crystal, symmetry, case, functional, result
BaAg4Zn, P-6m2, -, DFT-r2SCAN, second-order elastic constant C33 103.9 GPa; second-order elastic constant C44 20.29 GPa; Hill-averaged Poisson ratio 0.343; longitudinal sound speed in the polycrystalline material 3.412 km s⁻¹; transverse sound velocity vt of the polycrystalline aggregate 1.666 km s⁻¹; ΘD (elastic) 198.3 K
Ba2SH2, P-3m1, "(10-11) surface, t_film = 10.2 Å", TPSS, computed band gap 2.46 eV
NaTl2MnCl6, I4/m, "neutral Tl_{i} center, 30 atoms per supercell", PBEsol+DMFT, highest long-lived on-site d-electron moment in the paramagnetic (PM) phase 4.836 μ_B; maximum short-time (τ = 0) d-shell moment 4.852 μ_B
VNi7, P-6m2, "neutral vanadium on the Ni site (site 1 of 3), 24-atom host supercell, Ni-rich regime", DFT-PBEsol, formation energy E_f -0.57 eV
LaBiO2Te, I4mm, "(100) surface, t_film = 4.0 Å", DFT-HSE06, electron affinity (EA) 2.50 eV
PdIn, Pm-3m, "Ru substituting for In, 1 in 16", DFT-PBEsol, D(E) averaged from about 0.4 eV below to about 0.4 eV above EF 0.447 states/eV per atom
PdNb2Se3S3, Cm, -, HSE06+D3(BJ), computed band gap 0.00 eV
MgY8S4, I4/m, "(101) surface, 11.0 Å film", SOGGA, work function φ 3.01 eV